DFT results

Q: What does r²SCAN give for the (210) surface of Zn4Se3S [P-43m]?
A: The E_surf is 0.8 J/m².

Task: estimate the r²SCAN result for the Cu3FeS4 (111) surface [I-42m, #121].
Answer: E_surf 0.6 J/m²

As measured, V (bcc, Im-3m) has a mean surface energy of 2.5 J/m².
Q: What does r²SCAN give for the body-centered cubic V (310) surface?
A: The E_surf is 2.7 J/m².

Q: What does r²SCAN give for the TiW4 (100) surface [C2/m, #12]?
A: The E_surf is 3.2 J/m².

Task: estimate the r²SCAN result for the (100) surface of NaPd4Cd8 [I4/mmm].
Answer: E_surf 0.8 J/m²

Task: estimate the r2SCAN+rVV10 result for the chalcopyrite ZnSiAs2 (100) surface [I-42d, #122].
Answer: E_surf 1.1 J/m²

Task: estimate the r²SCAN result for the θ-AlF3 (201) surface.
Answer: E_surf 1.3 J/m²

Q: What does r²SCAN give for the (110) surface of YNi4Si [Cmmm] (no spin)?
A: The E_surf is 2.0 J/m².

Task: estimate the r²SCAN result for the Ga4SiO8 (20-1) surface [C2/m, #12].
Answer: E_surf 1.0 J/m²

Q: What does r²SCAN give for the Hf3Rh2C2 (001) surface [I4/mmm, #139]?
A: The E_surf is 1.9 J/m².

Task: estimate the r2SCAN+rVV10 result for the (100) surface of In5P3S3 [Pmm2].
Answer: E_surf 0.7 J/m²

Task: estimate the r²SCAN result for the Ti6Ge2C (01-11) surface [P-3m1, #164].
Answer: E_surf 1.8 J/m²